With DFT (r2SCAN), we obtain for Mg2Co3Si (#194) an electrons per atom (filled shells, Co 3d) of 7.9, a band centre from the Fermi level (filled shells, Co 3d) of -2.62 eV, an electrons per atom (filled shells, Si 3p) of 3.6 and a band centre from the Fermi level (filled shells, Si 3p) of -4.11 eV.
With DFT (r2SCAN), we obtain for Cd2Ge2AsP3 (#5) an electrons per atom (filled shells, Cd 4d) of 10, a band centre from the valence band top (filled shells, Cd 4d) of -8.51 eV, an electrons per atom (filled shells, Ge 4s) of 1.3, a band centre from the valence band top (filled shells, Ge 4s) of -9.88 eV, an electrons per atom (filled shells, Ge 4p) of 2.4 and an electrons per atom (filled shells, As 4s) of 1.7.